Computed values

Formula; Space group; Functional; Result
Mg2InTaO6; R3; HSE06; "calculated least direct gap 5.67 eV; calculated band gap with spin-orbit coupling 5.51 eV"
LuMoO4; C2/c; HSE06; calculated least direct gap 1.56 eV
dirubidium carbonate (Rb2CO3); P21/c, No. 14; HSE06; "calculated least direct gap 5.29 eV; calculated band gap with spin-orbit coupling 5.29 eV"
MgInGaO4; R3m, No. 160; HSE06; "calculated least direct gap 3.93 eV; density 5.59 g/cm³; energy above competing phases 26 meV/atom"
BaAg2O2; I41/amd; HSEsol; "calculated least direct gap 3.11 eV; calculated band gap with spin-orbit coupling 2.97 eV; density 7.11 g/cm³; energy above competing phases 42 meV/atom"
BaBi2O4; C2/m, No. 12; HSE06; "calculated least direct gap 3.74 eV; calculated band gap with spin-orbit coupling 3.57 eV"
Al2V4O9; C2/c, No. 15; r2SCAN+U; calculated least direct gap 0.89 eV
Sc3GaO6; Ia-3; HSE06; calculated least direct gap 4.41 eV
Tl2Ti2O5; C2/m, No. 12; HSE06; calculated least direct gap 3.35 eV
magnesium disulfate (MgS2O7); P-1, No. 2; HSE06; calculated least direct gap 7.87 eV
Cu2SiTe3; Cc, No. 9; HSE06; "calculated least direct gap 0.97 eV; calculated band gap with spin-orbit coupling 0.68 eV"
Ca4Bi2O; I4/mmm, No. 139; HSE06; "calculated least direct gap 1.74 eV; calculated band gap with spin-orbit coupling 0.86 eV"